Calculated properties

Compound	Space group	Case	Functional	Volume [Å³/atom]
K3HCl2	P-3m1, No. 164	-0.75% strain applied along the [11-20] axis	DFT-PBEsol	27.8
Hf4CN2	I4/mmm, No. 139	-	SG4	13.2